First-principles data

At the r2SCAN+rVV10 level, AgHg2GaSe4 in I-42m shows an energy of the cheapest swap of two unlike atoms of 0.17 eV.
According to GGA-PBEsol, CrSi in P213 (elements: metals) has an energy of the cheapest swap of two unlike atoms of 1.72 eV.
At the r2SCAN+rVV10 level, Hg3ZnTe4 in I-42m shows an energy of the cheapest swap of two unlike atoms of 0.05 eV.
According to r²SCAN, Sc2Fe3Os in P63/mmc has an energy of the cheapest swap of two unlike atoms of 0.03 eV.